Crystal; Case; Theory; Remark; Result
C6H6* on Si-terminated tetragonal WSi2(112) precovered with 14.5 Si*/nm²; surface cell area 1.24 nm²; rev-vdW-DF2; "the layer rearranges into a lower form than its reference; an adsorbed state may be short-lived; the search may have missed a lower arrangement of the layer"; "net Bader charge on the adsorbate -1.09 e; work function change on adsorption -0.37 eV; highest harmonic wavenumber of the adsorbate 3098 cm-1"
N2H4 adsorbed on Rh(211) precovered with 2.8 CH2CHCH2 per nm²; 1.07 nm² cell; rev-vdW-DF2; -; "net Bader charge on the adsorbate 0.26 e; work function change on adsorption -0.52 eV; highest harmonic wavenumber of the adsorbate 3396 cm-1"
SiH4 adsorbed on CsCl-type RuSi(110), Ru/Si termination, Si precoverage 14.4 nm⁻²; surface cell area 0.97 nm²; rev-vdW-DF2; -; "net Bader charge on the adsorbate -0.02 e; work function change on adsorption 0.00 eV; highest harmonic wavenumber of the adsorbate 2172 cm-1"
MoO2Cl2 on Si-precovered Mo(321) (5.4 Si/nm²); surface cell area 1.11 nm²; rev-vdW-DF2; it may split as it lands; "net Bader charge on the adsorbate -2.44 e; work function change on adsorption 0.30 eV; highest harmonic wavenumber of the adsorbate 626 cm-1"
SiH3 on F-precovered Ir(211) (14.6 F/nm²); surface cell area 1.09 nm²; rev-vdW-DF2; the layer has a lower arrangement that the search missed; "net Bader charge on the adsorbate 0.94 e; work function change on adsorption -0.75 eV; highest harmonic wavenumber of the adsorbate 2245 cm-1"
Si3H8 adsorbed on Si-terminated Mo3Si(110) precovered with 7.4 Br per nm²; 1.35 nm² cell; rev-vdW-DF2; it may split as it lands; "net Bader charge on the adsorbate 0.00 e; work function change on adsorption -0.01 eV; highest harmonic wavenumber of the adsorbate 2157 cm-1"
adsorbed NO on Ru(0001) with preadsorbed PF3 at 2.9 per nm²; surface cell area 1.02 nm²; rev-vdW-DF2; -; "net Bader charge on the adsorbate -0.63 e; work function change on adsorption 0.14 eV; highest harmonic wavenumber of the adsorbate 1408 cm-1"
SiCl4 adsorbate on delta-Ni2Si(100) indexed with b < a < c, Ni termination, precovered with SiCl at 3.8 nm⁻²; surface cell area 1.05 nm²; rev-vdW-DF2; -; "net Bader charge on the adsorbate 0.01 e; work function change on adsorption -0.38 eV; highest harmonic wavenumber of the adsorbate 602 cm-1"
SiH3(NiPr2) on Cl-terminated Si(111), all top-layer Si dangling bonds capped by Cl; not dissociated, surface concentration 0.87E14 cm-2; r2SCAN+rVV10; the gap nearly closes, so it's sensitive to the cell and method; "net Bader charge on the adsorbate 0.00 e; vacuum level shift on adsorption 0.38 eV"